DFT results

formula  theory  T<sub>2</sub>* [µs]  spin-echo coherence time [ms]
negatively charged NV center in diamond with back-site silicon and isotopic abundances of 0.5% ¹³C and 10% ²⁹Si  r2SCAN hyperfine tensors in a cluster-correlation expansion  3.50  1.92